DFT results

Crystal; Symmetry; Case; Functional; Volume [Å³/atom]
NbRhNi4; F-43m; -; DFT-r2SCAN; 12.0
LaYZn2In2; P-3m1, No. 164; -; PET-OMAD-S (machine-learned potential); 23.4
Hf4CN3; I4/mmm, No. 139; -; AM05; 11.5
MnAl; Pm-3m; -0.8% biaxial strain in the (110) plane; DFT-PBEsol; 12.3